First-principles data

## oxidation of the Si–Ge bond in SiH3-GeH3 (a cluster model of SiGe) by aqueous H2O2 in the presence of HF, nonconcerted oxidation, 3 additional explicit H₂O, 1 M preformed etchant complex
r2SCAN-D4/SMD//B3LYP-D4 results
remark: this method missed its lab check; ωB97M-V's barriers for Ge and SiGe are far above those from measured etch rates
activation free energy at 25 °C (largest rise from the reactants or any earlier minimum): 90.7 kJ mol⁻¹
common logarithm of the transition-state theory (TST) rate per bond per second with 1 molar pre-associated etchant at 25 °C: -3.1

## cleavage of the Si–O bond by H2O2 (O–O bond retained) in water for the SiF3-OSi(OH)3 cluster model of SiO2, 3 extra explicit H2O, [etchant] = 1 M, associative pathway
ωB97M-V/SMD//B3LYP-D4 results
remark: this method missed its lab check
activation free energy at 25 °C (largest rise from the reactants or any earlier minimum): 56.1 kJ mol⁻¹
base-10 logarithm of the per-bond Eyring rate in s⁻¹ at 25 °C and an etchant concentration of 1 mol L⁻¹: 3.0
log10 of the bimolecular Eyring rate constant per bond (L mol⁻¹ s⁻¹, 25 °C, dilute limit): 3.0

## reaction of H3O⁺(aq) with the SiGe model cluster Ge(OH)3-SiH3 that hydrolyzes the Ge–Si bond, adduct-free direct alternative to the lowest reaction path identified, at 1 M etchant with 3 more explicit waters
PBE0-D3(BJ)/SMD//B3LYP-D4 results
remark: this method missed its lab check; probably too high, as the hydronium must stay beside the bond; ωB97M-V's barriers for Ge and SiGe are far above those from measured etch rates
activation free energy at 25 °C (largest rise from the reactants or any earlier minimum): 226.4 kJ mol⁻¹

## Sn–N bond scission by HF(aq) in the SnF3-NHSn(OH)3 cluster model of an oxidized Sn nitride surface, with 3 extra explicit water molecules and 1 M etchant, route where the new group first attaches to the metal
LC-ωPBE-D3(BJ)/SMD//B3LYP-D4 results
remark: this method missed its lab check; rough, as its top isn't a saddle; the metal has fewer neighbors than in many solids, so may react far more easily than its film; the metal may hold too few waters; ωB97M-V's barriers on metals are below measured ones; forms with a further bridge, which can be much lower, were left out
activation free energy at 25 °C (largest rise from the reactants or any earlier minimum): 101.2 kJ mol⁻¹
base-10 logarithm of the per-bond Eyring rate in s⁻¹ at 25 °C and an etchant concentration of 1 mol L⁻¹: -4.9

## aqueous cleavage of the Si-Sb bond of SiH2(OH)-SbH2 (a cluster model of antimony-doped silicon) by OH⁻ with N(CH3)4⁺, 3 additional explicit water molecules, 1 M preassociated etchant, direct pathway without adduct formation
PBE0-D3(BJ)/SMD//B3LYP-D4 results
remark: this method missed its lab check
activation free energy at 25 °C (largest rise from the reactants or any earlier minimum): 56.9 kJ mol⁻¹
common logarithm of the transition-state theory (TST) rate per bond per second with 1 molar pre-associated etchant at 25 °C: 2.8

## aqueous cleavage of the Si-O bond of Si(OH)2F-OH by F⁻ with NH4⁺, associative reaction path, 1 M etchant as a preformed complex, 3 added explicit waters
LC-ωPBE-D3(BJ)/SMD//B3LYP-D4 results
remark: this method missed its lab check
activation free energy at 25 °C (largest rise from the reactants or any earlier minimum): 56.3 kJ mol⁻¹
common logarithm of the transition-state theory (TST) rate per bond per second with 1 molar pre-associated etchant at 25 °C: 2.9

## Si cluster model SiH(SiH3)2-H undergoing Si-H oxidation by H2O2 in water, 1 additional explicit water molecule(s), etchant 1 mol/L, stepwise oxidation
r2SCAN-D4/SMD//B3LYP-D4 results
remark: this method missed its lab check
activation free energy at 25 °C (largest rise from the reactants or any earlier minimum): 135.6 kJ mol⁻¹
base-10 logarithm of the per-bond Eyring rate in s⁻¹ at 25 °C and an etchant concentration of 1 mol L⁻¹: -11.0

## aqueous-phase scission of the Si-C linkage by HF with H3O⁺ in the Si(OH)F2-CH3 cluster representing a low-κ organosilicate dielectric, associative route in 1 M pre-associated etchant with 3 extra explicit solvent waters, an alternative to the lowest-lying route located
r2SCAN-D4/SMD//B3LYP-D4 results
remark: this method missed its lab check
activation free energy at 25 °C (largest rise from the reactants or any earlier minimum): 138.5 kJ mol⁻¹

## aqueous oxidation of the Si-H bond of Si-H on the dimer of a nine-atom cage cut from Si(100) and capped with H (a cluster model of silicon) by H2O2 with F⁻, nonconcerted oxidation, 3 additional explicit H₂O, 1 M preformed etchant complex
PBE0-D3(BJ)/SMD//B3LYP-D4 results
remark: this method missed its lab check
activation free energy at 25 °C (largest rise from the reactants or any earlier minimum): 113.1 kJ mol⁻¹
common logarithm of the transition-state theory (TST) rate per bond per second with 1 molar pre-associated etchant at 25 °C: -7.0

## aqueous cleavage of the Si-O bond of SiF3-OAl(OH)3⁻ (a cluster model of a silicate of Al) by water (helped by H3PO4), 3 extra explicit H2O, [etchant] = 1 M, associative pathway
ωB97M-V/SMD//B3LYP-D4 results
remark: this method missed its lab check; the vibrations don't confirm a saddle; the metal has fewer neighbors than in many solids, so may react far more easily than its film; the metal may hold too few waters; forms with a further bridge, which can be much lower, were left out
activation free energy at 25 °C (largest rise from the reactants or any earlier minimum): 37.0 kJ mol⁻¹
base-10 logarithm of the per-bond Eyring rate in s⁻¹ at 25 °C and an etchant concentration of 1 mol L⁻¹: 6.3

## the aqueous cleavage of the Si-N bond of SiF3-NHCH3 (a cluster model of SiCN) by HF with H3O⁺, 3 further explicit waters, etchant at 1 mol/L, its parts already together, an alternative to the lowest path found, associative path
r2SCAN-D4/SMD//B3LYP-D4 results
remark: this method missed its lab check; ωB97M-V's Si-N barriers are far below those from measured etch rates
activation free energy at 25 °C (largest rise from the reactants or any earlier minimum): 74.2 kJ mol⁻¹

## HF-assisted aqueous H2O2 oxidation of Si-H in the Si(OSiH3)2(SiH3)-H model cluster of native silicon oxide, single-step oxidation, alternative to the lowest path found, 3 added explicit waters, 1 M preassembled etchant
ωB97M-V/SMD//B3LYP-D4 results
remark: this method missed its lab check; probably too high, as this functional overestimates saddles with a long O-O bond
activation free energy at 25 °C (largest rise from the reactants or any earlier minimum): 153.3 kJ mol⁻¹